| crystal | symmetry | system | theory | remark | result |
|---|---|---|---|---|---|
| In2Al2AsSb3 | P-4m2 | neutral As-on-Sb antisite (next to 4 In), 32-atom cell, from the pure elements | MACE-MPA-0 (machine-learned potential) | - | energy of formation -0.28 eV |
| rhombohedral Ni4MgP2(11-20) surface | R-3m | 7.5 Å thin film | HSE06 hybrid DFT | - | density of states within about 0.2 eV of the Fermi energy 0.431 states/eV per atom |
| trigonal Ga6Ta10N | P-31m | Cd_Ga center, 1 in every 12 substituted | DFT (PBEsol) | - | substitution energy 2.20 eV |
| Ti2RuAu | P4/mmm | (110) surface, 10.7 Å film | HSE06 hybrid DFT | doubtful: it includes the strain energy of another functional's geometry | surface energy 1.82 J/m² |